formula & symmetry & method & remark & energy relative to the composition-weighted average of Mg₂MnI₆ and Mg₂MnBr₆ in their P-31m forms [meV/atom] \\
\hline
MnMg₂I₃Br₃ & P1, triclinic & HSE06 & doubtful: it includes the strain energy of another functional's geometry & 7.279 \\